HSE run on substitutional Fe on an Ga site with added H near the amorphous Al₂O₃/amorphous InGaZnO₄ interface, 2.3 Å into the amorphous InGaZnO4 from interface 1 (remark: one site in one model; not checked against measurements) finished: energy required to remove the H atom to a free neutral atom at fixed defect charge +2 = 5.46 eV, energy required to remove the H atom to a free neutral atom at fixed defect charge +1 = 4.82 eV, energy required to remove the H atom to a free neutral atom at fixed defect charge 0 = 3.03 eV, energy gain on capture of a free H atom (positive if bound), Fermi level at the a-InGaZnO₄ valence band maximum = 5.46 eV, dissociation energy for release of a free H atom, EF at midgap of a-InGaZnO₄ = 4.74 eV, energy released on binding a free H atom, with the Fermi level at the conduction-band minimum of amorphous InGaZnO₄ = 3.43 eV
HISS run on N dangling bond (backed by three Ga) with added H near the interface of Al2O3 on GaN(0001), 1.2 Å into the GaN from interface 2, the N face, (000-1), of GaN against Al2O3 (remark: one site in one model; a lower structure may be missing; not checked against measurements) finished: energy required to remove the H atom to a free neutral atom at fixed defect charge 0 = 4.82 eV, H binding energy Eb (free-atom reference, EF at the GaN VBM, positive = bound) = 4.82 eV, energy released on binding a free H atom with the Fermi level in the middle of the GaN band gap = 4.51 eV, E_bind(H) (isolated-atom reference, exothermic positive, EF = E_CBM of GaN) = 2.48 eV
r²SCAN run on substitutional Si on an Ga site with added H near the amorphous SiO₂/amorphous InGaZnO₄ interface, 2.5 Å into the amorphous InGaZnO4 from interface 1 (remark: one site in one model; not checked against measurements) finished: energy gain on capture of a free H atom (positive if bound), Fermi level at the a-InGaZnO₄ valence band maximum = 4.28 eV, dissociation energy for release of a free H atom, EF at midgap of a-InGaZnO₄ = 3.53 eV, energy released on binding a free H atom, with the Fermi level at the conduction-band minimum of amorphous InGaZnO₄ = 2.77 eV
HISS run on a C dangling bond (backed by three Si, a C adatom over a second-layer C) with added H near the interface of SiO2 on the polar faces of 4H-SiC (model 2), 0.4 Å into the amorphous SiO2 from interface 1, the Si face, (0001), of 4H-SiC against SiO2 (remark: one site in one model; a lower structure may be missing; the defect moves or rebonds away from this site; the same calculation in HSE06 missed its lab check) finished: energy required to remove the H atom to a free neutral atom at fixed defect charge +1 = 2.17 eV, energy released on capture of an isolated hydrogen atom from vacuum (EF − EV = 0 in 4H-SiC) = 3.97 eV
r²SCAN run on near-interfacial V_O (H added) in HfO₂/Si(001), 0.3 Å into the amorphous HfO2 from interface 1, the upper (001) face of Si against HfO2 (remark: one site in one model; the defect moves or rebonds away from this site; a nearby site is lower; not checked against measurements) finished: energy required to remove the H atom to a free neutral atom at fixed defect charge 0 = 1.85 eV
HISS run on an O vacancy with added H near the interface of amorphous HfO2 on amorphous InGa3Zn2O8, 0.7 Å into the amorphous InGa3Zn2O8 from interface 1 (remark: one site in one model; the passivant doesn't stay bonded at the defect; not checked against measurements) finished: energy released on binding a free H atom, with the Fermi level at the conduction-band minimum of amorphous InGa₃Zn₂O₈ = 2.61 eV
HSE run on an In vacancy with added H near the interface of amorphous HfO2 on amorphous In3GaZn2O8, 3.2 Å into the amorphous In3GaZn2O8 from interface 1 (remark: one site in one model; includes a wider rearrangement of the stack; not checked against measurements) finished: energy required to remove the H atom to a free neutral atom at fixed defect charge +1 = 4.35 eV, energy required to remove the H atom to a free neutral atom at fixed defect charge 0 = 4.65 eV
HISS run on H-decorated Sn_In defect in the near-interface region of a-Al₂O₃ on bixbyite In₂O₃(001), 0.9 Å into the bixbyite In2O3 from interface 1 (remark: one site in one model; not checked against measurements) finished: binding energy EB of H (free-atom reference, εF = E_VBM of cubic bixbyite In₂O₃, positive for exothermic binding) = 5.74 eV, BE w.r.t. free H atom (positive = bound, midgap EF in bixbyite In₂O₃) = 3.97 eV, energy gain on capture of a neutral H atom from vacuum (Fermi level at the CBM of In₂O₃ in the bixbyite structure, positive if exothermic) = 2.19 eV
HSE run on substitutional Al on an Ga site with added H near the amorphous Al₂O₃/amorphous InGa₃Zn₂O₈ interface, 0.3 Å into the amorphous InGa3Zn2O8 from interface 1 (remark: one site in one model; not checked against measurements) finished: energy gain on capture of a free H atom (positive if bound), Fermi level at the a-InGa₃Zn₂O₈ valence band maximum = 5.60 eV, dissociation energy for release of a free H atom, EF at midgap of a-InGa₃Zn₂O₈ = 4.17 eV, energy released on binding a free H atom, with the Fermi level at the conduction-band minimum of amorphous InGa₃Zn₂O₈ = 2.74 eV
HSE run on SiO₂ layer on Si(110), Si dangling bond (backed by three Si, a centre of the Pb family) with added H near the interface, 0.9 Å into the Si from interface 2 (remark: one site in one model; a lower structure may be missing; this method missed its lab check) finished: energy required to remove the H atom to a free neutral atom at fixed defect charge 0 = 3.30 eV, hydrogen binding energy referenced to the free atom for a Fermi level at the silicon valence band edge (positive when bound) = 3.14 eV, dissociation energy to release a free H atom with the Fermi level at midgap of Si (positive if bound) = 3.30 eV, H binding energy with respect to the isolated atom, Fermi energy at the conduction-band edge of Si (positive if binding is favourable) = 3.30 eV
r²SCAN run on Si dangling bond (backed by three N) with added H near the interface of SiO2 on Si3N4 (model 2), 2.3 Å into the amorphous Si3N4 from interface 1 (remark: one site in one model; a lower structure may be missing; not checked against measurements) finished: energy required to remove the H atom to a free neutral atom at fixed defect charge 0 = 4.06 eV, energy gain on capture of a free H atom (positive if bound), Fermi level at the a-Si₃N₄ valence band maximum = 3.39 eV, dissociation energy for release of a free H atom, EF at midgap of a-Si₃N₄ = 4.06 eV, energy released on binding a free H atom, with the Fermi level at the conduction-band minimum of amorphous Si₃N₄ = 2.63 eV
HSE run on nitrogen substituting for silicon with added hydrogen close to the interface between Al₂O₃ and Si(001), 3.5 Å into the Si from interface 1, the upper (001) face of Si against Al2O3 (remark: one site in one model; includes a wider rearrangement of the stack; not checked against measurements) finished: energy required to remove the H atom to a free neutral atom at fixed defect charge +1 = 2.18 eV